gas-phase reaction Sb(OEt)3 + NH3 → Sb(NH2)(OEt)2 + EtOH; transition-state theory on CCSD(T)//PBE0-D3(BJ) (remark: not checked against measurements; the barrier from the reactants' complex may be much higher); log10 of the pseudo-first-order rate constant in s⁻¹ at 100 Pa of co-reactant and 200 °C: -7.2; log10 of the pseudo-first-order rate constant in s⁻¹ at 100 Pa of co-reactant and 300 °C: -5.7; log10 of the pseudo-first-order rate constant in s⁻¹ at 100 Pa of co-reactant and 400 °C: -4.6
amorphous SiO2 with 4.1 OH per nm², reaction O-H* + SiMe3Cl → O-SiMe2Cl* + CH4 (first ligand exchange), 1.45 nm² cell; transition-state theory on r2SCAN+rVV10 (remark: this method missed its lab check on barriers; one patch of a glass that a learned potential made); log k (base 10, s⁻¹) referenced to the adsorbed state, T = 300 °C: -5.3; log k (base 10, s⁻¹) referenced to the adsorbed state, T = 400 °C: -2.8
3C-SiC [F-43m], Fe on Si's site, neutral, 1e20 defects/cm³; HSE06 (partly with r2SCAN force constants) + T-matrix and Boltzmann transport (remark: the same calculation in r2SCAN missed its lab check; may not be converged in the phonon mesh; from a small supercell, whose images affect the defect strongly); reduction in lattice thermal conductivity at 300 K: 44 %; increase in thermal resistivity at 300 K: 1.4 m K/kW
gaseous LaCl3⁺, doublet, cation of: lanthanum trichloride; ωB97X-D3(BJ); distance from the La centre to the nearest ligand Cl atom: 2.493 Å; longest center-to-ligand La–Cl distance: 2.663 Å; narrowest Cl–La–Cl angle: 59 deg; largest ∠Cl–La–Cl: 110 deg
SiCl2F2 surface species on a CoSi2(111) slab with silicon termination; rev-vdW-DF2 (remark: this method missed its lab check); adsorption energy, with more negative values meaning stronger binding: -0.32 eV; formation energy (gas-phase reference states: HF, SiH4, HCl, H2): -4.45 eV
aqueous cleavage of the Si-O bond of Si(OSiH3)2(CH3)-OSiH3 (a cluster model of a low-k organosilicate) by H2O2 (keeping its O-O bond), 3 further explicit waters, etchant at 1 mol/L, associative path; ωB97M-V/C-PCM//B3LYP-D4 (remark: this method missed its lab check; the change with temperature is unreliable); log10 of the per-bond transition state theory rate in s⁻¹ at 80 °C in 1 M etchant: -6.2
gas-phase reaction MoF5(hmds) → MoF5 + hmds, hmds: bis(trimethylsilyl)amido; PBE0-D3(BJ) (remark: not checked against measurements); bond dissociation enthalpy at 298 K: 230.4 kJ/mol; reaction entropy at 298 K and 1 bar: 241 J/(mol K)
Al2O3 film on the As-terminated In0.5Ga0.5As(001) substrate, As atom (bonded to 2 Al at 2.50 to 2.63 Å, 1 Ga at 2.63 Å and 1 In at 2.79 Å; 1.0 Å into the In0.5Ga0.5As from the interface) in a stack; HSE06 ΔSCF (remark: atoms' shifts narrowly missed their lab check; one small model of the interface; the alloy is an ordered stand-in); As 3d chemical shift from the average binding energy in the bulk-like region of the In0.5Ga0.5As: 0.04 eV